According to HSE06 with spin–orbit coupling, negative charge carriers (e⁻) in Cu₂HgSiTe₂Se₂ (space group C2, No. 5) has a thermoelectric power (TEP) at 600 K with doping of 1e+18 per cubic centimetre of -366 μV/K, a thermoelectric power (TEP) at 600 K with doping of 1e+19 per cubic centimetre of -207 μV/K and a thermoelectric power (TEP) at 600 K with doping of 1e+20 per cubic centimetre of -105 μV/K. According to HSE06 with spin–orbit coupling, negative charge carriers (e⁻) in AgHg₂AlS₄ (space group I4̄2m, No. 121) has a thermoelectric power (TEP) at 600 K with doping of 1e+18 per cubic centimetre of -357 μV/K, a thermoelectric power (TEP) at 600 K with doping of 1e+19 per cubic centimetre of -174 μV/K and a thermoelectric power (TEP) at 600 K with doping of 1e+20 per cubic centimetre of -55 μV/K.